First-principles data

## monoclinic HfO2 (space group P21/c), hydrogen–yttrium defect pair (H_i–Y_Hf), charge +1, spin 1/2, about C1 symmetry, nucleus: Hf with 7 O at 2.04 to 2.23 Å, 2.14 Å from the atom with the most spin
hybrid DFT (HSE06) results
net spin on the atom (in its Voronoi cell): -0.014 electrons
net s spin on the atom (in its PAW sphere): -0.001 electrons
net p spin on the atom (in its PAW sphere): -0.001 electrons
net d spin on the atom (in its PAW sphere): -0.015 electrons